Ir₃Si (I4/mcm, No. 140) / vdW-DF3-opt2 / energy of formation -0.36 eV/atom; vs experiment: formation enthalpy -36.7 kcal/mol (298 K)
Ba₃Mn₂O₈ (barium manganate(V)) (R3̄m, No. 166) / r²SCAN / energy of formation -2.57 eV/atom
NiHfP (P6̄m2, No. 187) / WC / energy of formation -1.15 eV/atom
ZrSc₃O (Pm3̄m, No. 221) / OFR2 / energy of formation -1.14 eV/atom
In4BAs5 (R3m) / r²SCAN / energy of formation -0.11 eV/atom
Al₂InNAs₂ (P3m1, No. 156) / SCAN (remark: doubtful: it includes the strain energy of another functional's geometry) / energy of formation -0.34 eV/atom
AlNaSe₂ (R3̄m, No. 166) / GGA-PBEsol / energy of formation -1.01 eV/atom
NiPt₂Ta (I4/mmm, No. 139) / TPSS / energy of formation -0.65 eV/atom
ordered AlP₀.₅As₀.₂₅Sb₀.₂₅ (I4̄, No. 82) / r²SCAN / energy of formation -0.56 eV/atom
Sn₂Cu₂Ag (P6̄m2, No. 187) / r²SCAN / energy of formation 0.28 eV/atom
Mo₂Nb₃ (I4/mmm, No. 139) / HSE / energy of formation -0.13 eV/atom
Al₂CuSe₃I (Cm, No. 8) / GGA-PBEsol / energy of formation -0.68 eV/atom
Ca6PtAg (Amm2) / AM05 (remark: doubtful: it includes the strain energy of another functional's geometry) / energy of formation -0.34 eV/atom
Y₂SiC₂N₆ (C2/m, No. 12) / SG4 (remark: doubtful: it includes the strain energy of another functional's geometry) / energy of formation -0.63 eV/atom
HfAg5 (P4/mmm) / r²SCAN / energy of formation 0.04 eV/atom
TiAlMoNi (Cmm2) / HSE / energy of formation -0.32 eV/atom
RhPd₃ (Pm3̄m, No. 221) / MACE-MPA-0 (machine-learned potential) / energy of formation 0.07 eV/atom
CaCu2O3 (Cmmm) / r²SCAN / energy of formation -1.53 eV/atom
Mg3HgO4 (P3m1) / GGA-PBEsol / energy of formation -2.01 eV/atom
Al₅Sb₃Se₃ (Pmm2, No. 25) / PET-MAD-S 1.6 (machine-learned potential) / energy of formation -0.55 eV/atom
PbC2Si5 (Cm) / r2SCAN+SOC / energy of formation 0.45 eV/atom
CaS₃ (calcium trisulfide) (P4̄2₁m, No. 113) / GGA-PBEsol / energy of formation -1.02 eV/atom
GeSi5 (P3m1) / HSE (remark: doubtful: it includes the strain energy of another functional's geometry) / energy of formation 0.01 eV/atom
ZnNiYSi₂ (I4̄m2, No. 119) / HSE / energy of formation -0.70 eV/atom
Ca₂Sr₂P₂S (I4/mmm, No. 139) / LDA / energy of formation -1.29 eV/atom
ScNbO₄ (scandium niobate) (Pnc2, No. 30) / TPSS (remark: doubtful: it includes the strain energy of another functional's geometry) / energy of formation -3.11 eV/atom
Al₃In₃P₅N (P3m1, No. 156) / r2SCAN+rVV10 (remark: doubtful: it includes the strain energy of another functional's geometry) / energy of formation -0.48 eV/atom
GaCuMg₂Sr (I4mm, No. 107) / GGA-PBEsol / energy of formation -0.19 eV/atom
BaHfP2 (R-3m) / OFR2 / energy of formation -1.25 eV/atom
In₄HgSb₄S (R3m, No. 160) / TM / energy of formation -0.05 eV/atom
Hf₃SeS (Cmcm, No. 63) / SCAN+rVV10 (remark: doubtful: it includes the strain energy of another functional's geometry) / energy of formation -1.14 eV/atom
AlGaScN₃ (I4mm, No. 107) / SCAN (remark: doubtful: it includes the strain energy of another functional's geometry) / energy of formation -1.21 eV/atom